With HSE12, we obtain for BaSrMg4As4 [C2/m] (remark: doubtful: it includes the strain energy of another functional's geometry) an energy of mixing from BaMg2As2 and SrMg2As2 in the P-3m1 structure of 5.392 meV/atom.